Computed values

- tetragonal intermetallic SrYBi [I4/mmm]: r²SCAN+rVV10 mean Bader charge (Sr) 1.32 e, mean Bader charge (Y) 0.75 e, mean Bader charge (Bi) -2.07 e
- triclinic intermetallic Ni₈Rh₆Zn [P1̄]: r²SCAN mean Bader charge (Ni) 0.13 e, mean Bader charge (Rh) -0.25 e, mean Bader charge (Zn) 0.41 e
- orthorhombic intermetallic Gd₂Ni₂In [Cmmm]: r²SCAN mean Bader charge (Gd) 1.39 e, mean Bader charge (Ni) -0.97 e, mean Bader charge (In) -0.83 e
- orthorhombic intermetallic TaFeGa [Imma]: r²SCAN mean Bader charge (Ta) 0.73 e, mean Bader charge (Fe) -0.33 e, mean Bader charge (Ga) -0.40 e
- SrRh2InSn [P4/nmm]: r²SCAN mean Bader charge (Sr) 1.42 e, mean Bader charge (Rh) -0.96 e, mean Bader charge (In) 0.28 e, mean Bader charge (Sn) 0.21 e
- triclinic FrSbO(OH)₄ [P1̄]: r²SCAN mean Bader charge (Fr) 0.91 e, mean Bader charge (Sb) 3.07 e, mean Bader charge (O) -1.29 e, mean Bader charge (H) 0.61 e
- Tl2AgCdBr5 [Cmc21]: r²SCAN+rVV10 mean Bader charge (Tl) 0.69 e, mean Bader charge (Ag) 0.47 e, mean Bader charge (Cd) 1.09 e, mean Bader charge (Br) -0.59 e
- CdBe2Se3 [Fdd2]: r²SCAN mean Bader charge (Cd) 0.79 e, mean Bader charge (Be) 1.64 e, mean Bader charge (Se) -1.36 e
- tetragonal intermetallic CaScRh₂ [P4/mmm]: r²SCAN mean Bader charge (Ca) 1.26 e, mean Bader charge (Sc) 1.56 e, mean Bader charge (Rh) -1.41 e
- tetragonal lanthanum platinum indium silicide LaPt₂InSi [P4/nmm]: r²SCAN mean Bader charge (La) 1.69 e, mean Bader charge (Pt) -1.46 e, mean Bader charge (In) 0.30 e, mean Bader charge (Si) 0.93 e
- orthorhombic MnFeSiO₄ [Pnma]: r²SCAN+U mean Bader charge (Mn) 1.54 e, mean Bader charge (Fe) 1.51 e, mean Bader charge (Si) 3.29 e, mean Bader charge (O) -1.59 e
- cubic silver(I) sulfate (Ag₂SO₄) [Fd3̄m]: r²SCAN mean Bader charge (Ag) 0.75 e, mean Bader charge (S) 4.04 e, mean Bader charge (O) -1.39 e